Computed values

amorphous SiO2 surface bearing 4.1 OH groups per nm², HfCl4 adsorbed on a full inhibitor layer of bis(dimethylamino)dimethylsilane (bound by SiMe2(NMe2)2 + H* → SiC4H12N* + C2H7N; 2.1 per nm²), 1.45 nm² periodic slab, gas held at 10 Pa
functional: transition-state theory on HSE06-D3(BJ)//r2SCAN+rVV10
remark: not checked against measurements; one patch of a glass that a learned potential made; the slab has a lower form; with estimated vibrations
log10 of the fractional coverage of physisorbed or chemisorbed intact molecules in equilibrium with the gas at 250 °C, not counting reactions: -3.6